Simulation summary

crystal & space group & system & experiment & functional & result \\
\hline
hexagonal BeLi6Si2 & P-6m2, no. 187 & - & - & DFT-r2SCAN & mass density 1.47 g cm⁻³; ΔE vs. competing phases 41 meV/atom; cohesive energy per atom 2.71 eV atom⁻¹; Fermi-level density of states 0.13 per eV per atom \\
trigonal Ga3Pd2 & P-3m1, no. 164 & - & - & DFT-r2SCAN & mass density 8.64 g cm⁻³; ΔE vs. competing phases -1 meV/atom; cohesive energy per atom 3.88 eV atom⁻¹; Fermi-level density of states 0.28 per eV per atom \\
orthorhombic Ti2Ga5CuO12 & Pbam, no. 55 & - & - & DFT-r2SCAN & mass density 5.30 g cm⁻³; ΔE vs. competing phases 31 meV/atom; cohesive energy per atom 5.39 eV atom⁻¹ \\
Ag2InTaTe4 & I-42m & - & - & r2SCAN+rVV10 & mass density 6.27 g cm⁻³; ΔE vs. competing phases 247 meV/atom; cohesive energy per atom 3.49 eV atom⁻¹ \\
LiCuSb2S4 & P21/m & - & - & r2SCAN+rVV10 & mass density 4.33 g cm⁻³; ΔE vs. competing phases 7 meV/atom; cohesive energy per atom 3.51 eV atom⁻¹ \\
tetragonal CsCl2F & P4/mmm, no. 123 & - & - & r2SCAN+rVV10 & mass density 3.14 g cm⁻³; cohesive energy per atom 2.69 eV atom⁻¹ \\
tetragonal MoNbSe & P4/nmm, no. 129 & - & - & r2SCAN+D4 & mass density 7.99 g cm⁻³; Fermi-level density of states 0.564 per eV per atom \\
HfClF3 & Cmcm & - & - & rev-vdW-DF2 & mass density 5.16 g cm⁻³; ΔE vs. competing phases 76 meV/atom \\
Cs2Sn2O3 & P21 & - & Cs2Sn2O3 (orthorhombic, Pnma): density = 4.84 g/cm³ & r2SCAN+rVV10 & mass density 5.21 g cm⁻³; ΔE vs. competing phases 33 meV/atom; cohesive energy per atom 4.03 eV atom⁻¹ \\
orthorhombic TlKO & Pnma, no. 62 & - & - & DFT-r2SCAN & mass density 6.01 g cm⁻³; ΔE vs. competing phases 32 meV/atom; cohesive energy per atom 2.99 eV atom⁻¹ \\
Zr6RuAs2 & P-62m & - & - & DFT-r2SCAN & mass density 7.41 g cm⁻³; ΔE vs. competing phases 62 meV/atom; cohesive energy per atom 5.95 eV atom⁻¹; Fermi-level density of states 1.09 per eV per atom \\
hexagonal NbBiS2 & P6_3/mmc, no. 194 & - & - & DFT-r2SCAN & mass density 6.96 g cm⁻³; ΔE vs. competing phases 18 meV/atom; cohesive energy per atom 4.61 eV atom⁻¹; Fermi-level density of states 0.16 per eV per atom \\
rhombohedral Sn5AgSb3P & R3m, no. 160 & - & - & r2SCAN+rVV10 & mass density 6.95 g cm⁻³; ΔE vs. competing phases 70 meV/atom; cohesive energy per atom 3.17 eV atom⁻¹; Fermi-level density of states 0.26 per eV per atom \\
rhombohedral RuO4 & R3c, no. 161 & - & RuO4 (orthorhombic): density = 3.29 g/cm³ (294 K) & r2SCAN+rVV10 & mass density 3.67 g cm⁻³; ΔE vs. competing phases 101 meV/atom; cohesive energy per atom 4.29 eV atom⁻¹ \\
orthorhombic Ni2Th4La & Cmmm, no. 65 & no spin & - & DFT-r2SCAN & mass density 10.50 g cm⁻³; cohesive energy per atom 5.45 eV atom⁻¹; Fermi-level density of states 1.346 per eV per atom \\
tetragonal Zn2Pd2Sr & I4/mmm, no. 139 & - & - & DFT-r2SCAN & mass density 7.20 g cm⁻³; ΔE vs. competing phases 51 meV/atom; cohesive energy per atom 3.15 eV atom⁻¹; Fermi-level density of states 0.31 per eV per atom \\
rhombohedral ZnSrOTe & R3m, no. 160 & - & - & DFT (LDA) & mass density 5.62 g cm⁻³ \\
MgGaSn & F-43m & - & - & DFT-PBEsol & mass density 4.68 g cm⁻³; Fermi-level density of states 0.67 per eV per atom \\
FeNiSi2 & P21 & - & - & DFT-r2SCAN & mass density 6.59 g cm⁻³; ΔE vs. competing phases -12 meV/atom; Fermi-level density of states 0.05 per eV per atom \\
tetragonal Sn2Pt2ThCe & P-4m2, no. 115 & - & - & DFT-r2SCAN & mass density 10.81 g cm⁻³; ΔE vs. competing phases 39 meV/atom; cohesive energy per atom 5.74 eV atom⁻¹ \\
monoclinic InPd2Sr2 & C2/c, no. 15 & - & - & r2SCAN+rVV10 & mass density 6.62 g cm⁻³; ΔE vs. competing phases -38 meV/atom; cohesive energy per atom 3.78 eV atom⁻¹; Fermi-level density of states 0.30 per eV per atom \\
cubic TiTl2Cl6 & Fm-3m, no. 225 & - & - & r2SCAN+rVV10 & mass density 4.86 g cm⁻³; ΔE vs. competing phases -88 meV/atom; cohesive energy per atom 3.62 eV atom⁻¹ \\
orthorhombic CsH & Cmcm, no. 63 & - & CsH (Fm-3m): density = 3.4 g/cm³ (298 K), cohesive energy = 82 kcal/mol (atomization energy per formula unit) & r2SCAN+rVV10 & mass density 3.94 g cm⁻³; ΔE vs. competing phases 16 meV/atom; cohesive energy per atom 1.84 eV atom⁻¹ \\
trigonal BiYBr6 & P312, no. 149 & - & - & DFT-r2SCAN & mass density 4.27 g cm⁻³; ΔE vs. competing phases 1 meV/atom; cohesive energy per atom 3.30 eV atom⁻¹ \\
NiAs-type TiSb & P6_3/mmc, no. 194 & - & - & DFT-r2SCAN & mass density 6.39 g cm⁻³; ΔE vs. competing phases -53 meV/atom; cohesive energy per atom 4.18 eV atom⁻¹ \\
rhombohedral Zr3PrF15 & R3m, no. 160 & - & - & DFT-r2SCAN & mass density 4.26 g cm⁻³; ΔE vs. competing phases 16 meV/atom \\
orthorhombic SnPb3Ca & Cmmm, no. 65 & - & - & DFT-r2SCAN & mass density 8.80 g cm⁻³; ΔE vs. competing phases 47 meV/atom; cohesive energy per atom 3.04 eV atom⁻¹; Fermi-level density of states 0.48 per eV per atom \\
orthorhombic ordered SrI1.5Br0.5 & Pmc2_1, no. 26 & - & - & r2SCAN+rVV10 & mass density 4.39 g cm⁻³; cohesive energy per atom 3.67 eV atom⁻¹ \\
hexagonal Ti2PoS3 & P-6m2, no. 187 & - & - & rev-vdW-DF2 & mass density 5.34 g cm⁻³; Fermi-level density of states 1.00 per eV per atom \\
cubic AlNaCs2H6 & Fm-3m, no. 225 & - & - & r2SCAN+rVV10 & mass density 3.45 g cm⁻³; ΔE vs. competing phases 7 meV/atom; cohesive energy per atom 2.40 eV atom⁻¹ \\
Ca2ZnWN4 & P21/m & - & - & DFT-r2SCAN & mass density 5.93 g cm⁻³; cohesive energy per atom 5.11 eV atom⁻¹ \\
CaMg2Cu2 & I4/mmm & - & - & BEEF-vdW & mass density 3.33 g cm⁻³; Fermi-level density of states 0.48 per eV per atom \\